First-principles data

Crystal	Symmetry	System	Theory	Cell volume per atom [Å³/atom]
monoclinic Co2NiAl3	C2/m, No. 12	(001) biaxial strain, ε = -1.5%	PET-OMat-S (machine-learned potential)	12.0